{"formula": "gas-phase ligand exchange MoH2Cp2 + Al(N(CH3)2)3 → MoH(N(CH3)2)Cp2 + AlH(N(CH3)2)2", "xc": "PBE0-D3(BJ)//ωB97X-D3(BJ)", "remark": "not checked against measurements", "ΔrH(298 K) [kJ mol⁻¹]": 118.2}
{"formula": "ditantalum silicide", "sg": "#140", "case": "suspended (110)-oriented film, 0.29 nm in thickness,, 3-atomic-layer slab, Ta-terminated on both sides, unrelaxed spacing of 0.75 Å to the subsurface Si layer", "xc": "RPBE on rescaled r²SCAN geometries", "remark": "not checked against measurements; the relaxation wasn't fully converged", "energy per atom relative to the bulk crystal at 0 K (excess atoms referenced to diamond-structure Si) [eV atom⁻¹]": 1.517, "surface energy per nominal area at 0 K (excess atoms referenced to diamond-cubic Si) [J m-2]": 2.16}
{"formula": "conversion of the ring species cyclo[C(CH3)(NCH3)N(CH3)SiH]* to cyclo[C(CH3)(NCH3)N(CH3)Si]* with release of H* onto Ni(111)", "xc": "harmonic transition-state theory on RPBE//rev-vdW-DF2", "remark": "a bond is so stretched that an adsorbate may be little more than its pieces; no saddle was found on the path", "log10 of the reverse rate constant in s⁻¹ at 300 °C, per site at unit coverages": 8.7}
{"formula": "second transition state in the aqueous cleavage of the Si-H bond of SiH2(NH2)-H (a cluster model of hydrogen-rich nitride or polysilazane) by HF2⁻", "case": "3 further explicit waters, etchant at 1 mol/L, associative path; at this point: Si-F forms", "xc": "B3LYP-D4/C-PCM", "Si–H(leaving group) distance [angstrom]": 1.488, "imaginary frequency magnitude [cm-1]": 134, "Si···F distance for the bond being formed [angstrom]": 2.284, "angle between the incoming and leaving groups at the reaction center [deg]": 77}
{"formula": "amorphous In-Ga oxide (In:Ga = 1:2)", "case": "O atom (bonded to 2 In and 2 Ga; 3.68 Å from the defect) at an O vacancy holding two H (charge +2; as one H on metal and a hydroxyl; the missing O was bonded to 1 In and 2 Ga; nearest metals Ga at 1.9 Å, In at 2.2 Å, Ga at 2.5 Å, Ga at 2.8 Å and Ga at 3.6 Å)", "xc": "HSE06 on r²SCAN geometries", "remark": "such values missed their lab check; a learned potential made the glass", "nuclear quadrupole coupling constant C_Q of ¹⁷O [MHz]": -1.99}
{"formula": "Cu", "sg": "Fm-3m", "case": "cleavage through a sheet of Ga on Cu sites in the (100) plane, 3.92 Ga per nm² or 1 per 4 primitive cells of the plane, neutral cell, cut between atomic planes 1.79 Å apart", "xc": "r2SCAN", "remark": "not checked against measurements", "change in rigid work of separation per Ga atom relative to the pure crystal [eV]": -0.42, "σ_max of the rigid traction–separation curve [GPa]": 21.7, "relative shift of the maximum traction from the pure-crystal value [%]": -8.0}
{"formula": "sinoite (disilicon dinitride oxide)", "case": "Ni_Si, total spin moment of 5 μB in the +1 charge state and 4 μB in the 0 charge state", "xc": "HISS + one-dimensional multiphonon theory with HSE06 coupling", "remark": "the spin is unsure; near or past the s-wave limit, so it only shows fast capture; such values missed their lab check badly, and real capture can be far faster", "direct multiphonon hole capture cross-section at room temperature, charge state 0 [cm²]": 3.4e-14}
{"formula": "gas-phase protolysis Pt(CH3)2(NH2)Cp + NH3 → Pt(CH3)(NH2)2Cp + CH4", "xc": "transition-state theory with Eckart tunneling on ωB97M-V//ωB97X-D3(BJ)", "remark": "this method missed its lab check on rates", "log10 per-collision reaction probability (HPL, 100 °C)": -28.8, "log10 per-collision reaction probability (HPL, 200 °C)": -23.9, "log10 per-collision reaction probability (HPL, 300 °C)": -20.6, "log10 per-collision reaction probability (HPL, 400 °C)": -18.2}
{"formula": "a bilayer of ZrSSe (Se-Zr-S from the bottom) on ZrSSe (S-Zr-Se from the bottom) in AbC AbC stacking", "case": "sites lettered from the bottom, anions in capitals", "xc": "rev-vdW-DF2", "remark": "not checked against measurements", "valence-band maximum (VBM) vs. vacuum above the slab [eV]": -5.964, "vacuum-aligned CBM (top-side vacuum reference) [eV]": -5.383}
{"formula": "amorphous In-Zn oxide (In:Zn = 5:1)", "case": "O atom (bonded to 3 In; to 4 In without the defect; 3.02 Å from the defect) at an O vacancy (charge 0; the missing O was bonded to 3 In; nearest metals In at 1.5 Å, In at 1.9 Å, In at 2.7 Å, In at 2.8 Å and Zn at 2.9 Å)", "xc": "HSE06 on r²SCAN geometries", "remark": "such values missed their lab check; a learned potential made the glass", "nuclear quadrupole coupling constant C_Q of ¹⁷O [MHz]": 2.01}
{"formula": "a rearranged form of hydroxylated tetragonal SrTiO3(001), SrO-ended, with OH that bridge two Sr and lattice OH, after adsorbing 1.7 HF per nm²", "case": "1.21 nm² cell", "xc": "r²SCAN+rVV10", "remark": "from a provisional projection", "arithmetic mean of the H-O ICOHP over added H atoms bonded to 1 O [eV]": -9.07, "mean BO(H–O) by ICOBI, added H bonded to 1 O": 0.69}
{"formula": "clean bixbyite Y2O3(111) surface", "case": "O atom (bonded to C, and to Y of the surface) of intact adsorbed HCOOH, θ = 0.52 nm⁻²", "xc": "PBEsol ΔSCF on r²SCAN+rVV10 geometries", "remark": "not checked against measurements; at best metastable, as a reacted form is lower", "O 1s binding energy minus that of O bonded to C in gaseous HCOOH [eV]": -3.51}